DFT results

We ran r2SCAN meta-GGA on Au5MgZn (P4/mmm, no. 123) and found that its gold 5d density of states at the Fermi energy per eV per gold atom is 0.083 and its zinc 3d density of states at the Fermi energy per eV per zinc atom is 0.013. We ran r2SCAN meta-GGA on Sc6InAl3 (P21/m) and found that its mean Bader atomic volume of scandium is 13.9 Å³, its mean Bader atomic volume of indium is 35.2 Å³ and its mean Bader atomic volume of aluminum is 30.6 Å³.